Simulation summary

harmonic transition-state theory on optB88-vdW//rev-vdW-DF2 predicts that the elementary step Si₃H₈(ads) → SiH₃SiH₂SiH₂(ads) + H(ads) on NiSi(111) terminated by both Ni and Si, at a 1-dimethylamino-2-propoxide precoverage of 1.9 nm⁻² (1.54 nm² cell, dmap: 1-dimethylamino-2-propoxide) (remark: the same calculation in rev-vdW-DF2 missed its lab check on clean surfaces' barriers; an adsorbed state may be short-lived; it may split as it lands; the layer has a lower arrangement that the search missed; getting through the layer probably has a higher barrier; no saddle, as the path falls straight to the products) has a 200 °C forward rate constant, log10(k/s⁻¹) of 7.3, a 300 °C forward rate constant, log10(k/s⁻¹) of 8.0 and a 400 °C forward rate constant, log10(k/s⁻¹) of 8.5. harmonic transition-state theory on rev-vdW-DF2 gives the dissociation of adsorbed CH₃CH₂I into CH₃CHI* and H* on Ru(0001) carrying 0.6 p-cymene per nm² (1.59 nm² cell, cymene: p-cymene) (remark: this method missed its lab check on clean surfaces' barriers; only an estimate, as no saddle converged; further bonds break past the saddle) a 200 °C forward rate constant, log10(k/s⁻¹) of -0.7, a 300 °C forward rate constant, log10(k/s⁻¹) of 1.7 and a 400 °C forward rate constant, log10(k/s⁻¹) of 3.4. harmonic transition-state theory on optB88-vdW//rev-vdW-DF2 predicts that NH₃* + I* -> NH₂* + HI* on Al/Cu-terminated θ CuAl₂ (101) (remark: the same calculation in rev-vdW-DF2 missed its lab check on barriers; only an estimate, as no saddle converged) has a log10 of the forward rate coefficient in s⁻¹ per surface site at 200 °C, for unit coverages of the reactants of -2.4, a log10 of the forward rate coefficient in s⁻¹ per surface site at 300 °C, for unit coverages of the reactants of 0.2, a log10 of the forward rate coefficient in s⁻¹ per surface site at 400 °C, for unit coverages of the reactants of 2.1 and a log10 of the site-normalized backward rate constant in s⁻¹ at unit coverages, 300 °C of 10.1. harmonic transition-state theory on r²SCAN+rVV10//rev-vdW-DF2 gives cyclo[C(CH₂CH)CHCHCHCH]* + O* → cyclo[C(CH₂C)CHCHCHCH]* + OH* on Ir(100) (remark: the same calculation in rev-vdW-DF2 missed its lab check on barriers; a lower minimum lies just before the saddle) a log10 of the forward rate coefficient in s⁻¹ per surface site at 200 °C, for unit coverages of the reactants of 8.9, a log10 of the forward rate coefficient in s⁻¹ per surface site at 300 °C, for unit coverages of the reactants of 9.6 and a log10 of the forward rate coefficient in s⁻¹ per surface site at 400 °C, for unit coverages of the reactants of 10.1.